Calculated properties

With PBEsol ΔSCF on r²SCAN+rVV10 geometries, we obtain for an O atom (bonded to C) of intact adsorbed CoCp(CO)2 on HfO<sub>2</sub>(-111) (monoclinic, fluorinated, F coverage 18.3 nm⁻²) (surface coverage 0.76 nm⁻²) (remark: its lab check passed, but had no case like this; the surface is metastable, as it has a lower form; a bond of the surface opens) a binding energy E<sub>b</sub> of the oxygen 1s level with respect to the vacuum level of the surface without adsorbates (calibrated to one measured line) of 539.40 eV and a XPS chemical shift of O 1s from the substrate component of 1.57 eV.